{"formula": "Ta2O5", "sg": "Cmmm", "case": "Rh substituting for Ta, 1 in 12", "xc": "HSE06 hybrid DFT", "theoretical maximum gap around the Fermi energy [eV]": 1.929, "theoretical E_LUMO − E_HOMO [eV]": 1.929, "total spin magnetic moment of the cell [μB]": 2, "highest spin moment of any atom [μB]": 0.750, "experiment": "undoped Ta2O5 (phase not stated): band gap = 3.85 eV (crystalline)"}